DFT results

aqueous [VO2(C6H5O2)(OH)]⁻ (tetrahedral, singlet, ligand bound by 1 phenolic O, protonated at phenolic O; ligand, in any protonation state: catecholate) was studied in B3LYP-D4/C-PCM with 12 explicit outer waters, where its mean bond length from V to the ligand's phenolic O equals 1.814 Å, its mean bond length from V to oxo equals 1.638 Å, its mean bond length from V to hydroxide equals 1.803 Å, its number of hydrogen bonds donated to the outer waters equals 2 and its number of hydrogen bonds accepted from the outer waters equals 5.